Computed values

| Crystal | Symmetry | Case | Functional | Remark | Substitution energy E_sub [eV] |
|---|---|---|---|---|---|
| InGa6As7 | Cm | P substituting for As (site 5 of 7), 1 in 21 | r2SCAN+SOC | doubtful: it includes the strain energy of another functional's geometry | -0.1 |